DFT results

r2SCAN+rVV10 gives FrLiAt2 (space group P4/nmm) a V/N of 44.8 Å^3/atom.
r2SCAN+rVV10 predicts that Rb2BeI4 (space group P21/m) has a V/N of 39.9 Å^3/atom.